HSE06+D3(BJ) gives C5H11NO2 in P21/c (at 6 GPa) (remark: doubtful) an electron effective mass m* of 3.28 m0.
GGA-PBEsol predicts that BrF3PdTl2 in Amm2 (+2.25% shear strain between [001] and [100]) has an electron effective mass m* of 0.84 m0.
GGA-PBEsol gives PbZn5S4Te2 in R3 an electron effective mass m* of 0.29 m0.
LDA predicts that C6H22Br4N2Sn in P-1 (at 2 GPa) has an electron effective mass m* of 0.99 m0.
r²SCAN predicts that BeSe2Te4Zn5 in P3m1 has an electron effective mass m* of 0.16 m0.
GGA-PBEsol gives Al2AsBN2 in P3m1 an electron effective mass m* of 0.27 m0.
r²SCAN+D3(BJ) predicts that I4Sb4Se3Te in P3m1 has an electron effective mass m* of 1.47 m0.
mBJ predicts that BaGe8Mg3O20 in Pm has an electron effective mass m* of 0.40 m0.
GGA-PBEsol gives CdAlNO in Pmc21 (on the lattice of ZnAlNO) an electron effective mass m* of 0.25 m0.
GGA-PBEsol predicts that perovskite CdO3Ti in Pnma (+1.6% uniaxial strain along [001]) has an electron effective mass m* of 0.81 m0.
LDA gives AsNa2S2ScSe2 in P2/m an electron effective mass m* of 0.25 m0.
GFN1-xTB (tight binding) predicts that karrooite (MgO5Ti2) in Cmcm (remark: doubtful) has an electron effective mass m* of 2.26 m0.
HSE06+D3 gives S5SeSn2Ti in Cm an electron effective mass m* of 0.98 m0.
r²SCAN+D3(BJ) gives AgAuK2Se2 in C2/m (on the lattice of K2AgAuS2) an electron effective mass m* of 0.37 m0.
MS-PBEl gives chalcopyrite AgGaTe2 (+1.5% biaxial strain in the (001) plane) an electron effective mass m* of 0.05 m0.
GLLB-SC predicts that BeSe4Zn3 in P-43m has an electron effective mass m* of 0.16 m0.
r²SCAN gives AgNa2O2Rb in I4/mmm an electron effective mass m* of 0.69 m0.
GGA-PBEsol predicts that S2Se3TeW3 in Cm (+6.75% shear strain between [100] and [010]) has an electron effective mass m* of 0.61 m0.
OFR2 gives CsHgInF6 in P312 an electron effective mass m* of 0.71 m0.
optB86b-vdW gives AlGaSe4Zn in I-4 an electron effective mass m* of 0.16 m0.
r²SCAN gives Sr2Ca4SeTe5 in C2/m (+1% uniaxial strain along [010]) (remark: doubtful) an electron effective mass m* of 0.37 m0.
rVV10 predicts that Se5Ta2 in Pmmn (-2% biaxial strain in the (001) plane) has an electron effective mass m* of 0.35 m0.
TASK gives MgO3Pt in P6_322 (remark: doubtful) an electron effective mass m* of 1.49 m0.
LDA gives Cl6KLiPb2 in R3 an electron effective mass m* of 0.90 m0.
GGA-PBEsol predicts that O2Si in P2_1/c has an electron effective mass m* of 0.57 m0. In experiments on O2Si (amorphous), the electron mass is 0.5 m_e (film, tunnelling effective mass, thermally grown thin oxide, Fowler-Nordheim tunnelling).
r²SCAN+D3(BJ) predicts that AsITe in P2_1/m (+2.4% biaxial strain in the (100) plane, other dimensions held) has an electron effective mass m* of 0.27 m0.
HSE06 gives Ba2CaSrTe4 in P2/m (remark: doubtful) an electron effective mass m* of 0.36 m0.
HSE06 gives BaBiLi in P6_3/mmc (+3.6% shear strain between [0001] and [1-100]) (remark: doubtful) an electron effective mass m* of 0.34 m0.
rVV10 gives C11H20N2O3 in P1 (remark: doubtful: the cell isn't fully relaxed) an electron effective mass m* of 3.08 m0.
rVV10 gives C16H12Se2 in P2_1/c (remark: doubtful: the result may have an error that comes from the set-up or the analysis) an electron effective mass m* of 6.11 m0.
r²SCAN predicts that NbO7Y3 in Pnma (remark: doubtful) has an electron effective mass m* of 2.03 m0.
GGA-PBEsol gives F3Lu in Pmmn an electron effective mass m* of 0.55 m0.